Formula	Space group	System	Theory	Remark	Result
sodium titanium oxide Na2TiO3	C2/c	300 K	r2SCAN meta-GGA	-	lattice heat conductivity 7.6 W/m-K; lattice thermal conductivity without isotope scattering 7.6 W/m-K; lattice contribution to the thermal conductivity with 100 nm grains 5.4 W/m-K; phononic thermal diffusivity 3.1 mm²/s; CV/V 2.45 MJ/(m³ K); heat-capacity-weighted mean anharmonic linewidth relative to frequency (%) 2.1
beryllium cadmium tin phosphide BeCdSn2P4	I-4	-	r2SCAN meta-GGA	-	thermal expansion contribution to the band gap temperature coefficient at 300 K -0.02 meV/K; zero-point lattice expansion (ZPLE) contribution to the band gap ZPR -9 meV; ΔEg(300 K) from thermal expansion (incl. zero-point) -11 meV
Mn2CuCaBa2F14	C2/c	-	r2SCAN+U	-	specific heat at constant volume at 298 K 0.569 J g⁻¹ K⁻¹
CoCaOS	P63mc	-	r2SCAN meta-GGA	-	vibrational Helmholtz energy A_vib at 50 K 48 meV atom⁻¹; vibrational Helmholtz energy A_vib at 100 K 46 meV atom⁻¹; vibrational Helmholtz energy A_vib at 200 K 34 meV atom⁻¹; vibrational Helmholtz energy A_vib at 298 K 12 meV atom⁻¹; vibrational Helmholtz energy A_vib at 600 K -93 meV atom⁻¹; vibrational Helmholtz energy A_vib at 1000 K -291 meV atom⁻¹
Ag3SbS4	Pmn21	holes	HSE06 + spin-orbit coupling	-	maximum PF/τ at 300 K with a Seebeck coefficient of at least 100 μV/K in magnitude 9.1 ×10¹⁰ W/(m K² s)
magnesium chromium sulfide Mg5CrS6	C2/m	-	r2SCAN and PBEsol+U	has imaginary modes	ion-clamped dielectric constant 6.27; refractive index (RI) 2.50; birefringence 0.016; electronic zero-frequency reflectivity R(0) 0.184; αe 31.9 Å³ per formula unit; highest infrared-active longitudinal optical mode frequency 393 1/cm
CuPt-ordered AlGaAs2	-	-	r2SCAN meta-GGA	-	slope of the CB edge energy vs. temperature at T = 300 K in a fixed cell -0.14 meV/K; fixed-lattice zero-point renormalisation of the conduction band edge -19 meV; CB edge energy shift ΔEc at 300 K excluding lattice expansion -51 meV
calcium tin telluride CaSn5Te6	C2/m	electrons in the conduction band	HSE06 + spin-orbit coupling	-	Seebeck coefficient α for a doping density of 1e+18/cm³ at 300 K -279 μV K⁻¹; Seebeck coefficient α for a doping density of 1e+19/cm³ at 300 K -177 μV K⁻¹; Seebeck coefficient α for a doping density of 1e+20/cm³ at 300 K -115 μV K⁻¹; Seebeck coefficient α for a doping density of 1e+21/cm³ at 300 K -33 μV K⁻¹
barium platinum titanium oxide Ba4PtTi2O10	Cmce	-	r2SCAN meta-GGA	-	average second-order on-site IFC of Ba atoms 96 N/m; average second-order on-site IFC of Pt atoms 671 N/m; average second-order on-site IFC of Ti atoms 384 N/m; average second-order on-site IFC of O atoms 174 N/m
strontium calcium zinc antimonide SrCaZnSb2	Cmc21	600 K	r2SCAN+rVV10	-	50% quantile of the κL-weighted phonon frequency distribution for a 100 nm grain size 52 1/cm; 90% quantile of the κL-weighted phonon frequency distribution for a 100 nm grain size 148 1/cm
Ag2SrGeSeS3	P1	holes	HSE06 + spin-orbit coupling	-	Seebeck coefficient α for a doping density of 1e+18/cm³ at 900 K 533 μV K⁻¹; Seebeck coefficient α for a doping density of 1e+19/cm³ at 900 K 336 μV K⁻¹; Seebeck coefficient α for a doping density of 1e+20/cm³ at 900 K 156 μV K⁻¹
rocksalt zirconium monocarbide	-	300 K	r2SCAN meta-GGA	-	third-order force as a percentage of the second-order force for classical thermal displacements 10; percentage contribution of four-phonon processes to the scattering of heat-carrying phonons 4; off-diagonal contribution to lattice thermal conductivity in percent 0.00